Computed values

W self-diffusion in bulk bcc W was studied in RPBE (remark: the same calculation in r2SCAN missed its lab check), where its V_W formation energy equals 3.18 eV and its W self-interstitial formation energy equals 10.24 eV.